| formula | space group | case | method | remark | change of the net moment by a vacancy [μB] |
|---|---|---|---|---|---|
| MnNi$_{31}$O$_{32}$ | No. 71 | neutral missing nickel atom | r2SCAN+U | - | 0.00 |
| Sc$_2$ZnSe$_4$ | No. 186 | neutral missing selenium atom | r²SCAN | - | 0.00 |
| Tm5Te8 | R-3m | neutral Te vacancy | r2SCAN+rVV10 | 4f moments left out | 0.00 |
| Zr$_9$C$_2$N$_4$ | No. 165 | neutral missing nitrogen atom | r²SCAN | - | 0.00 |
| Hf$_2$RbN$_3$ | No. 164 | neutral missing nitrogen atom | GGA-PBEsol | - | 0.00 |
| Sm$_5$Sr$_{16}$K$_3$SbAsS$_{22}$ | No. 8 | neutral missing sulfur atom | r2SCAN+rVV10 | 4f moments left out | 0.90 |
| CuZn19SnGe19N40 | P1 | neutral Cu vacancy | r²SCAN | - | 1 |
| Ca4SnSe5 | I4/m | neutral Se vacancy | r2SCAN+rVV10 | - | 0.00 |